Computed values

Q: What does PET-MAD give for a (0 0 1)-oriented B$_{2}$C$_{2}$Gd surface in P4/mbm, no. 127?
A: The transition-state energy for splitting H2 by a learned potential, which relaxed the structures is 0.54 eV, the adsorption energy of whole H2 by a learned potential, which relaxed the structures is -0.30 eV and the energy of H2's fragments side by side by a learned potential, which relaxed the structures is 0.03 eV.

Task: estimate the PET-MAD result for the (1 0 0) facet of magnesium nickel silicide Mg$_{5}$Ni$_{3}$Si$_{4}$ in Pm, no. 6.
Answer: transition-state energy for splitting H2 by a learned potential, which relaxed the structures 0.69 eV and energy of H2's fragments side by side by a learned potential, which relaxed the structures -0.52 eV